Simulation summary

[r²SCAN] Ni3Pd5 (space group P4/mmm): largest atomic magnetic moment = 1.05 μ_B, volume magnetization μ0M = 0.47 T, absolute value of the spin polarization at EF = 75 %, energy by which FM order is favored over the best competing order = 47 meV per magnetic atom
[r2SCAN+U] mercury aluminum chromium chloride HgAl2CrCl8 (space group P-4, #81): largest atomic magnetic moment = 3.38 μ_B, volume magnetization μ0M = 0.00 T, energy by which FM order is favored over the best competing order = -66 meV per magnetic atom